[AM05] trigonal Mn₂Rh₃Sb (P-3m1), +3% biaxial strain parallel to (0001): calculated band gap = 0.00 eV
[GFN1-xTB (tight binding)] trigonal PtTiNb₂S₈ (P3m1), external pressure of 3 GPa: calculated band gap = 0.00 eV
[DFT-PBEsol] tetragonal Y₂ZrIr₃ (P4/mmm), +2% biaxial strain parallel to (001): calculated band gap = 0.00 eV
[mTASK] hexagonal CsKBa₂Sb₂ (P-6m2): calculated band gap = 1.92 eV